compound & space group & system & method & remark & me* [m_0] & experiment \\
\hline
SnGeN2 & Ima2 & - & vdW-DF-C09 & - & 0.25 & - \\
Ge2Si & I-4m2, #119 & +1% biaxial strain in the (110) plane & DFT-PBEsol & - & 0.26 & - \\
CdTe (cadmium telluride) & - & at 2 GPa & DFT-PBEsol & - & 0.06 & CdTe (F-43m) at ambient pressure: electron mass 0.11 m_e (298 K) \\
ordered InTe0.5Se0.5 & - & two-dimensional structure & DFT-PBEsol & - & 0.41 & - \\
AlLa5O9 & R3, #146 & - & DFT-PBE & - & 3.48 & - \\
ordered Ge0.5Si0.5O2 & Imm2, #44 & - & GLLB-SC & - & 0.66 & - \\
PtSnS2Se2 & - & two-dimensional structure, +0.5% uniaxial strain in its plane, at right angles to a shortest lattice vector & DFT-r2SCAN & - & 0.47 & - \\
MgB2ZrO6 & R-3, #148 & - & DFT-PBE & doubtful & 2.69 & - \\
KGeI3 (potassium germanium iodide) & R3m, #160 & - & DFT-PBEsol & - & 0.16 & - \\
ZnLiCsF4 & P4/mmm, #123 & at 8 GPa & DFT-r2SCAN & - & 0.57 & - \\
GaAlBN3 & P3m1 & at 9 GPa & LAK & - & 0.41 & - \\
Ag2O3 (silver(III) oxide) & Fdd2, #43 & +1.6% uniaxial strain along [001] & DFT-PBE & - & 1.04 & - \\
Sb2Se3 (antimony selenide) & Pnma, #62 & +2% biaxial strain in the (100) plane & PBE+D3(BJ) & doubtful & 0.30 & unstrained Sb2Se3 (Pnma): electron mass 2.2 m_e \\
LaScB2O6 & R-3 & - & DFT (LDA) & doubtful & 3.10 & - \\
Zn5MgO6 & R3, #146 & +2% biaxial strain in the (0001) plane & DFT-PBEsol & - & 0.18 & - \\
GaB5As6 & Pmm2, #25 & - & rSCAN & - & 0.29 & - \\